Computed values

Neutral Va_N (site 1 of 4) in Al₂Ga₃InN₆ in R3 (24-atom supercell) was studied in DFT (PBEsol), where its average outward breathing displacement of the defect's nearest neighbours equals -0.013 Å and its largest host-atom relaxation distance equals 0.088 Å.

Within DFT (PBEsol), neutral Ti_Li in lithium metatitanate in Immm (30-atom supercell) is found to have an average outward breathing displacement of the defect's nearest neighbours of -0.070 Å and a largest host-atom relaxation distance of 0.149 Å.

Within DFT (PBEsol), neutral Sb_P (site 2 of 2) in Ga₄P₂AsSb in I4̄ (32-atom supercell) is found to have an average outward breathing displacement of the defect's nearest neighbours of 0.190 Å and a largest host-atom relaxation distance of 0.193 Å.

Within DFT (PBE), neutral Va_W in ordered W₀.₅Mo₀.₅O₃ in P4cc (32-atom supercell) is found to have an average outward breathing displacement of the defect's nearest neighbours of 0.082 Å and a largest host-atom relaxation distance of 0.207 Å.

Within DFT (PBEsol), neutral Ti_Pb in PZT 50/50 in Pmm2 (30-atom supercell) is found to have an average outward breathing displacement of the defect's nearest neighbours of -0.081 Å and a largest host-atom relaxation distance of 0.747 Å.

Within DFT (PBE), neutral Va_Si (4-fold site) in ordered Ge₁.₅Si₁.₅N₄ in Imm2 (28-atom supercell) is found to have an average outward breathing displacement of the defect's nearest neighbours of 0.347 Å and a largest host-atom relaxation distance of 0.468 Å.

Neutral Va_Ge (site 4 of 4) in GeSi₂ in Cm (36-atom supercell) was studied in DFT (PBE), where its average outward breathing displacement of the defect's nearest neighbours equals -0.247 Å and its largest host-atom relaxation distance equals 0.456 Å.

Within DFT (PBEsol), neutral Ge_Sb in GeSb₂Se₄ in R3̄m (biaxial ε∥ = +1.5%, (0001) plane in the ordered lattice's basis, cell size 28 atoms) is found to have an average outward breathing displacement of the defect's nearest neighbours of -0.184 Å and a largest host-atom relaxation distance of 0.311 Å.

Within DFT (r2SCAN), neutral Va_Ni in L21 ZnNi₂Ge (32-atom supercell) is found to have an average outward breathing displacement of the defect's nearest neighbours of -0.073 Å and a largest host-atom relaxation distance of 0.137 Å.

Within PBE+D3(BJ), neutral Va_S (next to 3 Nb) in WNbS₄ in P6̄m2 (24-atom supercell) is found to have an average outward breathing displacement of the defect's nearest neighbours of 0.122 Å and a largest host-atom relaxation distance of 0.270 Å.

Within DFT (PBEsol), neutral Va_Nb in NbTa₂N₃ in P6̄ (36-atom supercell) is found to have an average outward breathing displacement of the defect's nearest neighbours of 0.056 Å and a largest host-atom relaxation distance of 0.090 Å.

Neutral Va_Si in GeSi₂O₆ in C2 (36-atom supercell) was studied in DFT (PBEsol), where its average outward breathing displacement of the defect's nearest neighbours equals -0.089 Å and its largest host-atom relaxation distance equals 0.474 Å.